Calculated properties

IrMg₃Sr [P4/nmm, No. 129] | r2SCAN | ε′(633 nm): 7.7 | ε_2 at 633 nm: 12
YFeAl2 [Cmcm] | r2SCAN | bulk modulus K: 86 GPa
SrZnS₂O₈ [R-3, No. 148] | r2SCAN with spin–orbit coupling | SOC-induced valence-band spin splitting: 0.00 meV | α (VB spin splitting): 0.00 eV Å | spin splitting Δ_CB: 0.00 meV | k-linear conduction-band spin-splitting coefficient: 0.00 eV Å
BiZr₂S [R3m, No. 160] | r2SCAN | colour parameter L*: 79 | CIELAB a* (+ red, − green): -1 | CIELAB b*: 5 | C* (CIELAB color): 5